Computed values

formula	symmetry	system	theory	result
ordered Ga0.8Al0.2P0.8As0.2	Imm2	under biaxial strain of -1.6% in the (010) plane	r²SCAN	lattice constant a 3.828 Å; lattice constant b 3.926 Å; lattice constant c 27.04 Å; density 4.125 g/cm³; mean distance to the nearest neighbour 2.351 Å; shortest distance from Ga to its first shell of neighbours 2.342 Å
ordered Al0.5In0.5GaNAs	Pm	under biaxial strain of +4.5% in the (001) plane	PBEsol+D3(BJ)	density of states within about 0.2 eV of the Fermi level 0.025 states/eV per atom